Simulation summary

Calculations on ZnFeP2O7 (P-1, triclinic) with HSE06 hybrid DFT yield a max. abs. magnetic moment per Fe atom (within atomic spheres) of 3.37 μB.
With HSE06 hybrid DFT, we obtain for MgSbF6 (R-3, rhombohedral) a max. abs. magnetic moment per Sb atom (within atomic spheres) of 0.18 μB.
Calculations on KBa2MnCl8 (P-1) with HSE06 hybrid DFT yield a max. abs. magnetic moment per Mn atom (within atomic spheres) of 3.74 μB.
With HSE06 hybrid DFT, we obtain for Cs3Mn3V4O16 (P-1, triclinic) a max. abs. magnetic moment per Mn atom (within atomic spheres) of 3.35 μB.
With HSE06 hybrid DFT, we obtain for CsRb2ZnF6 (P2_1/c, monoclinic) a max. abs. magnetic moment per Zn atom (within atomic spheres) of 0.30 μB and a max. abs. magnetic moment per F atom (within atomic spheres) of 0.19 μB.
Calculations on Na2CoO3 (C2/m, monoclinic) with HSE06 hybrid DFT yield a max. abs. magnetic moment per Co atom (within atomic spheres) of 1.00 μB.
With HSE06 hybrid DFT, we obtain for CuAu2F8 (P2_1/c, monoclinic) a max. abs. magnetic moment per Cu atom (within atomic spheres) of 0.83 μB.
With HSE06 hybrid DFT, we obtain for ordered TiI1.5Br1.5 (P-62m, hexagonal) a max. abs. magnetic moment per Ti atom (within atomic spheres) of 0.80 μB.
With HSE06 hybrid DFT, we obtain for LiCe3S6 (Cmc21) a max. abs. magnetic moment per Ce atom (within atomic spheres) of 0.65 μB and a max. abs. magnetic moment per S atom (within atomic spheres) of 0.11 μB.
With HSE06 hybrid DFT, we obtain for Co2P5O15 (P2/c, monoclinic) a max. abs. magnetic moment per Co atom (within atomic spheres) of 2.91 μB.
With HSE06 hybrid DFT, we obtain for CeAgP4O12 (P2_1/c, monoclinic) a max. abs. magnetic moment per Ce atom (within atomic spheres) of 0.95 μB.
With HSE06 hybrid DFT, we obtain for Ni9SnSi2 (P4/mmm, tetragonal) a max. abs. magnetic moment per Ni atom (within atomic spheres) of 0.35 μB.
Calculations on CsV(SO4)2 (R-3) with HSE06 hybrid DFT yield a max. abs. magnetic moment per V atom (within atomic spheres) of 1.58 μB.
Calculations on Li2CeYF8 (I-4, tetragonal) with HSE06 hybrid DFT yield a max. abs. magnetic moment per Ce atom (within atomic spheres) of 0.94 μB.
With HSE06 hybrid DFT, we obtain for BaCoFeCmO6 (Cm) a largest absolute value of the integrated magnetization in a Cm atomic sphere of 6.62 μB, a max. abs. magnetic moment per Fe atom (within atomic spheres) of 3.62 μB and a max. abs. magnetic moment per Co atom (within atomic spheres) of 1.90 μB.
In experiments on GdMn2O5 (phase not stated), the ordered moment is 5.14 μB (single crystal, for Gd, 5 K, Gd1/Gd2 sites, scaled to assumed Mn moments of 3 and 4 muB, non-resonant magnetic X-ray scattering). Calculations on GdMn2O5 (Pbam, orthorhombic) with HSE06 hybrid DFT yield a max. abs. magnetic moment per Gd atom (within atomic spheres) of 6.89 μB and a max. abs. magnetic moment per Mn atom (within atomic spheres) of 3.28 μB.
Calculations on Mg30CrSnO32 (P4/mmm) with HSE06 hybrid DFT yield a max. abs. magnetic moment per Cr atom (within atomic spheres) of 3.04 μB.
Calculations on Li5Rh3O8 (P-1) with HSE06 hybrid DFT yield a max. abs. magnetic moment per Rh atom (within atomic spheres) of 0.52 μB and a max. abs. magnetic moment per O atom (within atomic spheres) of 0.10 μB.
With HSE06 hybrid DFT, we obtain for Cs3Y2ZrTe6 (C2/m, monoclinic) a max. abs. magnetic moment per Zr atom (within atomic spheres) of 0.60 μB.
Calculations on GdNiO2 (C2/m, monoclinic) with HSE06 hybrid DFT yield a max. abs. magnetic moment per Gd atom (within atomic spheres) of 6.87 μB and a max. abs. magnetic moment per Ni atom (within atomic spheres) of 0.96 μB.
With HSE06 hybrid DFT, we obtain for Tl2MnBr4Cl2 (I4/mmm) a max. abs. magnetic moment per Mn atom (within atomic spheres) of 3.32 μB.
With HSE06 hybrid DFT, we obtain for CeAc4N5 (I4, tetragonal) a max. abs. magnetic moment per Ce atom (within atomic spheres) of 0.88 μB.
With HSE06 hybrid DFT, we obtain for LiFeP3O9 (P2_12_12_1, orthorhombic) a max. abs. magnetic moment per Fe atom (within atomic spheres) of 3.48 μB.
Calculations on cesium manganese trichloride (R-3m, rhombohedral) with HSE06 hybrid DFT yield a max. abs. magnetic moment per Mn atom (within atomic spheres) of 4.48 μB.
With HSE06 hybrid DFT, we obtain for AgMn2I6 (P-31m, trigonal) a max. abs. magnetic moment per Mn atom (within atomic spheres) of 4.53 μB.
Calculations on KHgNiCl6 (C2) with HSE06 hybrid DFT yield a max. abs. magnetic moment per Ni atom (within atomic spheres) of 1.63 μB, a max. abs. magnetic moment per Cl atom (within atomic spheres) of 0.14 μB and a max. abs. magnetic moment per Hg atom (within atomic spheres) of 0.12 μB.
Calculations on Cs3TiF8 (Cmcm, orthorhombic) with HSE06 hybrid DFT yield a max. abs. magnetic moment per F atom (within atomic spheres) of 0.48 μB.
Calculations on Au3O4 (P21/c) with HSE06 hybrid DFT yield a max. abs. magnetic moment per Au atom (within atomic spheres) of 0.23 μB.
Calculations on Rb4N2Cl3 (C2/c, monoclinic) with HSE06 hybrid DFT yield a max. abs. magnetic moment per N atom (within atomic spheres) of 0.15 μB.
With HSE06 hybrid DFT, we obtain for Li4MnVW2O12 (P1, triclinic) a max. abs. magnetic moment per Mn atom (within atomic spheres) of 3.30 μB.
Calculations on CuCo2F6 (P42/mnm) with HSE06 hybrid DFT yield a max. abs. magnetic moment per Co atom (within atomic spheres) of 2.63 μB and a max. abs. magnetic moment per Cu atom (within atomic spheres) of 0.83 μB.
With HSE06 hybrid DFT, we obtain for Sr2CeRhO6 (P2_1/c, monoclinic) a max. abs. magnetic moment per Rh atom (within atomic spheres) of 0.60 μB.